Simulation summary

## non-crystalline Al2O3 with 7.2 surface OH groups per square nanometer, bis(cyclopentadienyl)dihydridomolybdenum adsorbed on a full inhibitor layer of bis(dimethylamino)dimethylsilane (bound by SiMe2(NMe2)2 + H* → SiC4H12N* + C2H7N; 1.8 per nm²), 1.11 nm² cell, gas at 10 Pa
transition-state theory on ωB97M-V//r²SCAN+rVV10 results
remark: not checked against measurements; one patch of a glass that a learned potential made; the slab has a lower form; with estimated vibrations
log10 of the equilibrium fractional coverage by the intact molecule at 250 °C, ignoring reactions: -7.3